Computed values

formula, symmetry, system, functional, result
niobium(IV) selenide, "P6₃/mmc, hexagonal", "Nb-site Al (Al_{Nb}) (site 1 of 2), 1 of 12 replaced", DFT-LDA, density of states within about 0.4 eV of the Fermi level 0.609 states/eV per atom
NiRu₃Co₄Si₃Ge, "Pm, monoclinic", -, GGA-PBEsol, density of states within about 0.4 eV of the Fermi level 0.889 states/eV per atom
Zr₃PtNiAuZn₃, "P3, trigonal", -, DFT-LDA, density of states within about 0.4 eV of the Fermi level 0.622 states/eV per atom
L12-ordered CoPt₃, -, "Co-site Mn (Mn_{Co}), 1 of 8 replaced", SOGGA, density of states within about 0.4 eV of the Fermi level 1.319 states/eV per atom; spin polarisation near the Fermi level -42.31 %; net spin moment of the cell 24.23 μB; largest spin moment on one atom 3.703 μB